r2SCAN+rVV10 predicts that tetragonal TlCl2 in I4_1/a has a gap slope with pressure of -170 meV/GPa, a calculated gap slope with log volume of 3.36 eV, a calculated least direct gap slope with log volume of 3.28 eV and a hydrostatic bulk modulus of 19.8 GPa.
DFT-r2SCAN predicts that tetragonal RbZn4As3 in P4/mmm has a gap slope with pressure of 28.4 meV/GPa, a calculated gap slope with log volume of -1.04 eV, a calculated least direct gap slope with log volume of -1.04 eV and a hydrostatic bulk modulus of 36.8 GPa.
r2SCAN+rVV10 predicts that GeSeS in P21/c has a gap slope with pressure of -205 meV/GPa, a calculated gap slope with log volume of 3.29 eV, a calculated least direct gap slope with log volume of 1.51 eV and a hydrostatic bulk modulus of 16.1 GPa.
r2SCAN+rVV10 gives hexagonal Ba3Sr3Sb4As2 in P-62m a gap slope with pressure of -4.3 meV/GPa, a calculated gap slope with log volume of 0.15 eV, a calculated least direct gap slope with log volume of 0.50 eV and a hydrostatic bulk modulus of 36.0 GPa.